Calculations on the reaction CH3NCH* → CH2NCH* + H* on Al-terminated θ-CuAl2(001) with rev-vdW-DF2 (remark: not checked against measurements) yield a ΔE of reaction with adsorbates at infinite separation of 0.41 eV. Calculations on gaseous PbBr (name: lead monobromide) with ωB97M-V//ωB97X-D3(BJ) yield a Pb 6p character of the orbital vacated on vertical ionization of 88 %, a Br 4p character of the orbital vacated on vertical ionization of 8 %, a weight of the vertical-ionisation hole orbital outside the span of the occupied free-atom shells of 4 % and a r$_{rms}$ of the orbital vacated on vertical ionisation of 1.9 angstrom. With B2GP-PLYP-D3(BJ)//ωB97X-D3(BJ), we obtain for the gas-phase bond fission of NbOF$_2$ yielding NbF$_2$ + O (remark: not checked against measurements) a dissociation energy at 0 K of 7.39 eV. Calculations on an O atom (bonded to C and Si, and to Al of the surface) of intact adsorbed SiMe3(OMe) on bare (110) face of NiAl (adsorption density 1.08 nm⁻²) with r2SCAN ΔSCF on r2SCAN+rVV10 geometries (remark: not checked against measurements; the hole is probably overscreened in this small cell) yield a core-level O 1s binding-energy shift (relative to O bonded to C and Si in gaseous SiMe3(OMe), after adding the adsorbate-free surface's work function) of 0.38 eV and a final-state (screening) part of the O 1s shift (relative to O bonded to C and Si in gaseous SiMe3(OMe), after adding the adsorbate-free surface's work function) of -2.35 eV. With r²SCAN, we obtain for an O vacancy holding one H in amorphous In-Ga-Zn oxide (In:Ga:Zn = 2:1:2) (charge +1, with H bonded to Zn at 1.72 Å, Zn at 1.72 Å, In at 2.34 Å, and 2.64 Å from the nearest O) (remark: a learned potential made the glass; this method's wavenumbers just missed their lab check) a harmonic ν$_{max}$ of H of 1352 1/cm and a Bader charge on H of -0.47 e. Calculations on Be-doped GaN (P63mc, 2.08% of Ga sites substituted, 9.2×10²⁰ cm⁻³) (periodic dopants in the neutral charge state, lattice vectors of the r2SCAN-relaxed undoped host, spin-orbit effects omitted) with HSE06 on r2SCAN geometries (remark: this method missed its lab check) yield a calculated energy gap change due to doping, between the band edges of host character of -0.053 eV. With HISS, we obtain for Cl on O's site in amorphous In-Ga oxide (In:Ga = 1:2) (at an O site originally bonded to Ga at 1.79 Å, Ga at 1.83 Å) (remark: a learned potential made the glass; not checked against measurements; one site in one model) an incorporation energy of ½Cl$_2$ into the O vacancy (initial charge 0, final charge +1, Fermi energy at the CBM, negative if exothermic) of -0.09 eV and an incorporation energy of ½Cl$_2$ into the O vacancy (initial charge +2, final charge +1, Fermi energy at the CBM, negative if exothermic) of -3.37 eV. Calculations on an O atom (neighbours In at 2.08 Å (which has 5 O), In at 2.17 Å (5 O), In at 2.20 Å (6 O), In at 2.43 Å (6 O); 2.42 Å from the defect) at interstitial H (charge -1; as H on metal; nearest metals In at 1.8 Å, In at 1.9 Å, Ga at 2.8 Å, Ga at 3.0 Å and Ga at 3.7 Å) in amorphous InGaO_x (In/Ga = 3/1) with HSE06 ΔSCF on r2SCAN geometries (remark: not checked against measurements; a learned potential made the glass; usually not the lowest form at this charge; without the cell's charged background, about 0.2 eV higher per unit of positive charge) yield an oxygen 1s core-level binding energy minus its mean value in the film without defects of -0.57 eV. With optB88-vdW//rev-vdW-DF2, we obtain for the reaction IrI2* → IrI* + I* on Ir(111) (remark: this method puts whole depositions too far uphill) a ΔE of reaction with adsorbates at infinite separation of -0.11 eV. Calculations on gaseous In(tBu)3 (name: tris(tert-butyl)indium) with binary-encounter-Bethe (BEB) theory on Hartree-Fock orbitals with an ωB97M-V threshold (remark: not checked against measurements) yield an electron-impact ionisation rate coefficient for Maxwellian electrons at kT = 2 eV of 1.4e-15 m³/s, an electron-impact ionisation rate coefficient for Maxwellian electrons at kT = 3 eV of 8.7e-15 m³/s, an electron-impact ionisation rate coefficient for Maxwellian electrons at kT = 5 eV of 5e-14 m³/s and an electron-impact ionisation rate coefficient for Maxwellian electrons at kT = 10 eV of 2.5e-13 m³/s. With transition-state theory on optB88-vdW//r2SCAN+rVV10, we obtain for the reaction C-H* + RuO4 → C-(RuO4·H)* at a full inhibitor layer of octylphosphonic acid (bound by OctPO3H2 + OH* → PC8H18O3* + H2O; 0.7 per nm²) on methyl-terminated amorphous SiO$_2$ with residual OH (2.8 Si-CH$_3$ and 1.4 OH per nm²), a model of SiOCH (10 Pa gas pressure, 1.45 nm² cell) (remark: not checked against measurements; an unconfirmed saddle; one patch of a glass that a learned potential made; the slab may have a lower form; with estimated vibrations) a log10 of the forward rate constant from the adsorbed state (s⁻¹) at 250 °C of 1.2. Calculations on the (001) twin boundary in monoclinic HfO2 with r²SCAN (remark: from thin grains and few k-points, so it can be tenths of an eV off; may depend on the cell's size) yield an E$_{HO}$ − E$_{VBM}$(bulk) of -0.07 eV and a lowest unoccupied state relative to the bulk CB minimum of 0.14 eV. With PBE0-D3(BJ)/SMD//B3LYP-D4, we obtain for the aqueous cleavage of the Si-N bond of SiCl(OH)2-NHSiH3 (a cluster model of nitride with leftover Cl) by acid hydrolysis with H3O⁺ (3 additional explicit H₂O, etchant at 1 mol L⁻¹, associative reaction path) (remark: this method missed its lab check) a Gibbs free energy of association of the separated reactants into the reactant complex at 25 °C of 27.6 kJ/mol, a Gibbs free energy of the first transition state (Si-O bond formation) relative to the separated reactants at 25 °C of 57.7 kJ/mol, a relative free energy ΔG of the adduct IM1 at 25 °C (separated reactants taken as zero) of 34.9 kJ/mol, a ΔG of TS2 vs. separated reactants (H transfer, 25 °C) of 36.6 kJ/mol, a relative free energy at 25 °C of the adduct formed as the second intermediate, with the sum of the isolated reactants set to zero of 10.1 kJ/mol and a ΔG‡ for Si-N bond cleavage via TS3 measured from the separated reactants at 25 °C of 41.2 kJ/mol. Calculations on a silicon–hydrogen defect pair ($\mathrm{Si_{Hf}}$–$\mathrm{H_{i}}$) in ordered Hf$_{0.5}$Zr$_{0.5}$O$_2$ [Pc] (polar orthorhombic phase, Hf and Zr in alternate (001) planes, charge -1, C1 symmetry, local vibrational mode: the 6th highest of 6, mainly a stretch of O-Si) with r²SCAN (remark: its lab check passed, but had no case like this) yield a mode frequency (harmonic) of 833 1/cm, a wavenumber ν̃ in the harmonic approximation (Si-30 replacing Si-28 on the defect's Si site) of 824 1/cm and a ¹⁸O-labelled mode wavenumber in the harmonic approximation (label replacing one ¹⁶O at 1.66 Å from the Si of the defect) of 807 1/cm. With r2SCAN+rVV10, we obtain for the etch step (*GeH)(*Si)2SiF + HF(g) + H2O(g) → (*Si)2SiF2 + *GeH2 + H2O(g) (HF breaking the Si-Ge dimer bond, with H2O as the proton's relay) on H-covered Si$_{0.5}$Ge$_{0.5}$(100) surface (2×1, 1 H on each dimer atom) (Si site, nearest neighbors before the step: F 1.62 Å, Si 2.35 Å, Si 2.36 Å, Ge 2.46 Å, bond broken: 2.46 Å, cell area: 1.22 nm²) (remark: one random arrangement of the alloy) an outward surface dipole change per cell from before to after the step, with any gas-phase product removed of -0.01 e Å. With RPA@PBEsol//r2SCAN+rVV10, we obtain for AlMe3 adsorbed on bare 4H-SiC(11-20) (associative (non-dissociative) adsorption at 0.93 nm⁻²) (remark: not checked against measurements; counts from the monomer, though the vapour can be largely dimers) an adsorption energy, defined as E(adsorbate/surface) − E(surface) − E(free adsorbate) of -2.90 eV. With rev-vdW-DF2, we obtain for a layer of adsorbed CHC on silicon-terminated NbSi$_2$ (10-12) (surface cell area 1.53 nm²) a work function at an adsorbate density of 3.9 nm⁻² of 4.55 eV and a q$_{Bader}$ per adsorbate (average, 3.9 nm⁻²) of -2.16 e. Calculations on Ag at the hcp Ru Σ7 (21-30)[0001] symmetric tilt GB (on a Ru site at a distance of 1.1 Å from the grain boundary plane, 1 solute atom per 0.61 nm² of boundary) with r²SCAN (remark: this method missed its lab check) yield a ΔE$_{seg}$ (bulk Ru substitutional reference, negative = exothermic segregation) of -0.69 eV. Calculations on a Hf atom (bonded to 7 O at 2.02 to 2.54 Å; 3.4 Å into the amorphous HfO2 from the electrode's outer plane) in a stack of amorphous HfO2 between TiN(001) electrodes with 5.2 more O per nm² with r2SCAN ΔSCF (remark: atoms' shifts narrowly missed their lab check; one small model of the interface; the stack has a lower, rebuilt form; the shift's zero is unsure by a few tenths of an eV; the frozen core made Hf's shifts 21% too large in test molecules) yield a Hf 4f binding energy shift relative to the average in amorphous HfO$_2$ at 3 to 5.5 Å from the metal of 0.07 eV. With r2SCAN+rVV10, we obtain for the reaction O-H* + SiH2(NEt2)2 → O-SiH2(NEt2)* + HNEt2 (first ligand exchange) on hydroxylated m-ZrO$_2$(-111), OH_br density = 4.5 nm⁻² (br = bridging) (1.33 nm² surface cell) a d(H–N) at the TS (bond formed) of 1.20 angstrom, a d(Si–O) at the TS (bond formed) of 1.68 angstrom, a TS bond length of the O–H bond that is cleaved of 1.32 angstrom, a TS bond length of the Si–N bond that is cleaved of 1.87 angstrom and a lower bound on the imaginary mode frequency at the first-order saddle point of 539 1/cm. Calculations on the aqueous cleavage of the Si-Sn bond of SiF3-SnH3 (a cluster model of SiGeSn) by HF (3 further explicit waters, etchant at 1 mol/L, associative path) with ωB97M-V/C-PCM//B3LYP-D4 (remark: this method missed its lab check; no saddle was found, so a constrained structure stands in for it) yield a Gibbs free energy of TS3 (Si–O bond formation with H transfer) relative to the separated reactants at 25 °C of 53.7 kJ/mol. With GGA-PBEsol, we obtain for Mg at the bcc Mo Σ11 (332)[1-10] symmetric tilt boundary (0.93 nm² per solute atom) (remark: only its sign in r2SCAN was checked against measurements) a solute-induced change in the work of separation per solute atom in the Rice-Wang model, lowest-energy site on either fracture surface (negative = embrittling) of -1.70 eV. Calculations on an O atom (neighbours Zn at 1.92 Å (which has 4 O), In at 2.09 Å (4 O), In at 2.45 Å (6 O), In at 2.48 Å (5 O); 2.73 Å from the defect) at an O vacancy (charge +2; the missing O was bonded to 2 In and 1 Zn; nearest metals In at 2.2 Å, Zn at 2.3 Å, In at 2.4 Å, Ga at 3.2 Å and In at 3.5 Å) in a-InGaZnO$_4$ at a low density of 4.75 g/cm³ with r2SCAN ΔSCF (remark: not checked against measurements; a learned potential made the glass; includes a lasting rearrangement of the glass; without the cell's charged background, about 0.2 eV higher per unit of positive charge) yield an oxygen 1s core-level binding energy minus its mean value in the film without defects of 0.02 eV. Calculations on the reaction MoOF4 → MoOF3* + F* on amorphous Si$_3$N$_4$, surface groups: 4.3 NH$_2$/nm² + 4.3 NH/nm² (1.16 nm² supercell) with r2SCAN+rVV10 (remark: not checked against measurements; its edge-sharing tetrahedra may be unusually reactive; one patch of a glass that a learned potential made; other bonds change too; the slab has a lower form) yield an energy of the adsorbed products relative to the separated reactants of -2.10 eV. With r2SCAN with semicore states, we obtain for an O atom (bonded to 1 In, 2 Ga and 1 Zn at 1.88 to 2.23 Å) in amorphous mixed oxide of indium, gallium and zinc in the atomic proportions 1:2:1 (non-defective cell, melt-quench realization 4) (remark: such values missed their lab check; a learned potential made the glass) a ¹⁷O quadrupolar coupling constant C_Q of 1.13 MHz. Calculations on O migration by the interstitial mechanism in Pd2Si [P-62m] (at the highest saddle for diffusion in three dimensions, O next to 1 Si and 1 Pd) with r²SCAN (remark: rough, from a coarse k-mesh) yield an Ω$_{rel}$ of 15.5 Å^3. With r2SCAN+rVV10, we obtain for a 5-atom manganese nucleus on clean TiN(111) (Ti-terminated) (lowest-energy geometry found, no chemical reaction with the support) (remark: this method missed its lab check; the slab's magnetism may be an artefact) a per-atom dissociation energy of the supported cluster into isolated adatoms of 0.27 eV, an energy to remove one atom from the cluster as an isolated adatom of 0.11 eV, an average binding energy per atom of the supported cluster, free-atom reference (positive = bound) of 3.32 eV and a fragmentation energy into adsorbed clusters of 3 and 2 atoms of 0.54 eV. With LAK on r2SCAN geometries, we obtain for a Zn atom (bonded to 4 O; 3.65 Å from the defect) at an O vacancy holding one H (charge -1; as H on metal; the missing O was bonded to 2 Ga and 2 Zn; nearest metals Ga at 1.5 Å, Ga at 1.6 Å, Zn at 1.9 Å, Zn at 2.4 Å and Zn at 2.9 Å) in amorphous GaZnO_x (Ga/Zn = 1/1) (remark: such values missed their lab check; a learned potential made the glass; metals trap two of the electrons, and in HSE06 such forms are almost never as stable as charge +1) a QCC C_Q for Zn-67 of -22.1 MHz. Calculations on the step in which adsorbed NH$_3$ and adsorbed I react to give adsorbed NH$_2$ and adsorbed HI on Co/Si-terminated CoSi(100) with r2SCAN+rVV10//rev-vdW-DF2 (remark: the same calculation in rev-vdW-DF2 missed its lab check; the slab's lower magnetic state isn't used) yield an E$_{act}$ vs. separately adsorbed reactants of 1.43 eV. Calculations on the reaction HfCp(NMe2)3 → Hf(C5H5)(NMe2)2* + NMe2* (HfCp(NMe2)3 = (cyclopentadienyl)tris(dimethylamido)hafnium) at a full inhibitor layer of pyridine (bound by pyridine → C5H4N* + ½ H2; 4.7 per nm²), less one molecule per cell, on pristine Cu(111) (10 Pa gas pressure, 1.48 nm² cell) with transition-state theory on rev-vdW-DF2//r2SCAN+rVV10 (remark: not checked against measurements; from a constrained structure, not a true saddle; with estimated vibrations) yield a log10 of the forward rate constant from the adsorbed state (s⁻¹) at 250 °C of -19.4. With r²SCAN, we obtain for an O atom (neighbours Ga at 1.86 Å (which has 5 O), Zn at 2.01 Å (5 O), In at 2.13 Å (6 O)) in amorphous mixed oxide of indium, gallium and zinc in the atomic proportions 3:2:1 (non-defective cell, melt-quench realization 2) (remark: not checked against measurements; a learned potential made the glass) an O 1s XPS binding energy shift (initial-state approximation) referenced to the mean of all O sites in the defect-free film of -0.76 eV. Calculations on an O atom (bonded to 1 In, 1 Ga and 1 Zn at 1.96 to 2.14 Å) in amorphous mixed oxide of indium, gallium and zinc in the atomic proportions 1:1:2 (non-defective cell, melt-quench realization 3) with LAK on r2SCAN geometries (remark: such values missed their lab check; a learned potential made the glass) yield a ¹⁷O quadrupolar coupling constant C_Q of 4.26 MHz.